Simulation summary

vdW-DF-cx gives monoclinic MnFeCo3PtNi2 (P2/m) (remark: doubtful: it includes the strain energy of another functional's geometry) a ΔH_mix relative to Fe2Co3PtNi2 (Cmmm) and Mn2Co3PtNi2 (Cmmm) of 5.038 meV/atom.